Task: estimate the r2SCAN+rVV10 result for the reaction O-[C3H9Si]* + Si(OH)(OtBu)3 → O-Si(OtBu)3* + [C3H9Si]OH (Si(OH)(OtBu)3 = tris(tert-butoxy)(hydroxy)silane) at a full inhibitor layer of (dimethylamino)trimethylsilane (bound by SiMe3(NMe2) + H* → SiC3H9* + C2H7N; 2.8 per nm²), less one molecule per cell, on OH-terminated amorphous SiO2 (4.1 OH nm⁻²) (1.45 nm² supercell) (remark: not checked against measurements; one patch of a glass that a learned potential made; the slab has a lower form).
Answer: reaction energy to the adsorbed products, relative to the separated reactants 0.08 eV and E(separated products) − E(separated reactants) 0.36 eV

Q: What does rev-vdW-DF2//r2SCAN+rVV10 give for the reaction Ru(PhEt)(Et-chd) → Ru(PhEt)* + Et-chd (Ru(PhEt)(Et-chd) = (1-ethyl-1,4-cyclohexadiene)(ethylbenzene)ruthenium) on H-passivated 4H-SiC(0001) with one H atom per top-layer Si (0.98 nm² supercell) (remark: not checked against measurements; on the hexagonally stacked one of this polytype's two terraces)?
A: The reaction energy to the adsorbed products, relative to the separated reactants is 0.24 eV, the E(separated products) − E(separated reactants) is 0.72 eV and the desorption energy of the gaseous by-product is 0.47 eV.